According to DFT-r2SCAN, the (010) surface of Co2Pt2Cu (Imm2) (7.2 Å film) has a calculated E$_{gap}$ of 0.00 eV.